DFT results

1. Y2AlH2(041) slab [Cmcm]: r²SCAN electron work function 3.97 eV
2. hcp hafnium metal(21-30) slab: r²SCAN electron work function 3.39 eV [observed: Hf (P63/mmc): work function 3.9 eV (commercially pure, 0.2-3% Zr)]